First-principles data

1. Ir4LaSn6 (I-42m): r2SCAN meta-GGA closest Ir–Sn contact distance 2.60 Å, closest La–Ir contact distance 3.24 Å
2. B4Co5Y2 (Fmmm): r2SCAN meta-GGA closest Co–B contact distance 1.97 Å, closest Y–B contact distance 2.81 Å
3. Br6MnZr (P-31c): r²SCAN+U+rVV10 closest Zr–Br contact distance 2.64 Å, closest Mn–Br contact distance 2.69 Å
4. CoITe (Pmmn): r²SCAN+rVV10 closest Co–Te contact distance 2.53 Å, closest Co–I contact distance 2.58 Å
5. AuPt2Zn6 (C2/m): r2SCAN meta-GGA closest Pt–Zn contact distance 2.65 Å, closest Au–Zn contact distance 2.70 Å
6. PS2Se2Y (P-1): r²SCAN+rVV10 closest P–S contact distance 2.06 Å, closest P–Se contact distance 2.15 Å, closest Y–S contact distance 2.80 Å
7. CaPtP2 (P2/m): r2SCAN meta-GGA nearest-neighbour P–P distance 2.24 Å, closest Pt–P contact distance 2.38 Å, closest Ca–P contact distance 2.86 Å
8. Ca6Cu2Ga (Immm): r2SCAN meta-GGA nearest-neighbour Cu–Cu distance 2.42 Å, closest Ca–Cu contact distance 2.98 Å, closest Ca–Ga contact distance 3.19 Å
9. B4FeNb (Pbam): r2SCAN meta-GGA nearest-neighbour B–B distance 1.66 Å, closest Fe–B contact distance 2.10 Å, closest Nb–B contact distance 2.44 Å
10. Cl8Cs3Mg2Rb (P-3m1): r²SCAN+rVV10 closest Mg–Cl contact distance 2.28 Å, closest Rb–Cl contact distance 3.05 Å, closest Cs–Cl contact distance 3.27 Å
11. F7SiY (P21): r2SCAN meta-GGA closest Si–F contact distance 1.68 Å, closest Y–F contact distance 2.16 Å
12. Ba3Fe2GaO9 (P-3m1): r²SCAN+U closest Fe–O contact distance 1.93 Å, closest Ga–O contact distance 2.02 Å, closest Ba–O contact distance 2.79 Å
13. Cu4GeLa2Sn3 (P-4m2): r2SCAN meta-GGA closest Cu–Ge contact distance 2.57 Å, closest Cu–Sn contact distance 2.57 Å, closest La–Sn contact distance 3.39 Å
14. Na2Sn3Te6 (C2/m): r²SCAN+rVV10 closest Sn–Te contact distance 2.98 Å, closest Na–Te contact distance 3.19 Å
15. BiScBr6 (C2): r²SCAN+rVV10 closest Sc–Br contact distance 2.65 Å, closest Bi–Br contact distance 2.85 Å
16. Ba2CaSbO6 (R-3): r2SCAN meta-GGA closest Sb–O contact distance 1.98 Å, closest Ca–O contact distance 2.27 Å, closest Ba–O contact distance 2.92 Å